DFT results

Calculations on Mg2Cd3S5 in Imm2 with HISS+SOC yield a computed bandgap energy of 3.20 eV. With MACE-MPA-0 (machine-learned potential), we obtain for a neutral O vacancy (2-fold site) in CsPO3 in Pnma (40-atom cell, from the pure elements) a formation energy of 4.19 eV. Calculations on tristrontium dibismuthide (Sr3Bi2) in R-3 with HSE06 hybrid DFT yield a computed highest occupied to lowest unoccupied eigenvalue gap of 0.126 eV. With r2SCAN meta-GGA, we obtain for NbW3 in Fm-3m an average volume per atom of 16.3 A^3/atom.